| compound | system | theory | remark | result |
|---|---|---|---|---|
| a-MoO3 with 4.1 OH/nm² (Mo native oxide model) | reaction O-[C4H12NSi]* + MoO2Cl2 → O-MoO2Cl* + [C4H12NSi]Cl at a full inhibitor layer of bis(dimethylamino)dimethylsilane (bound by SiMe2(NMe2)2 + H* → SiC4H12N* + C2H7N; 2.0 per nm²), less one molecule per cell,, 1.46 nm² supercell, gas pressure 10 Pa | transition-state theory on optB88-vdW//r2SCAN+rVV10 | not checked against measurements; one patch of a glass that a learned potential made; with estimated vibrations | log10 of the rate constant of the reaction from the adsorbed state in s⁻¹ (400 °C) 1.4 |
| bare Cu(111) | tricarbonyl(trimethylenemethane)ruthenium adsorbed on a full inhibitor layer of p-toluidine (bound by toluidine → C7H8N* + ½ H2; 4.0 per nm²), 1.48 nm² cell | r2SCAN+rVV10 | - | shortest distance from the molecule's O to an inhibitor's H 2.50 Å; height of the precursor's Ru above the undisturbed layer's top heavy atom 2.8 Å; net Bader charge of the adsorbed molecule -0.02 e |